DFT results

formula & system & method & result \\
\hline
fourth intermediate in the aqueous cleavage of the W-O bond of WO2(OH)-OWO2OH (a cluster model of WO3) by H2O2 (keeping its O-O bond) & 3 further explicit waters, etchant at 1 mol/L, a path on which the metal first binds the new group; at this point: with the bond whole and a new group other than water on the metal & ωB97M-V/SMD//B3LYP-D4 & W-O Wiberg bond order (bond to the leaving group) 0.21; intrinsic atomic orbital charge on the central W 2.13 e; intrinsic atomic orbital charge on the leaving O -0.83 e \\
reaction intermediate for cleavage of the W–O bond in WO₂(OH)-OWO₂OH (WO₃ cluster model) by HF in aqueous solution & no further explicit waters, etchant at 1 mol/L, a path on which the metal first binds the new group; at this point: with the bond whole and a new group other than water on the metal & ωB97M-V/SMD//B3LYP-D4 & W-O Wiberg bond order (bond to the leaving group) 0.69; intrinsic atomic orbital charge on the central W 2.16 e; intrinsic atomic orbital charge on the leaving O -0.80 e; W-F Wiberg bond order (new bond) 0.61 \\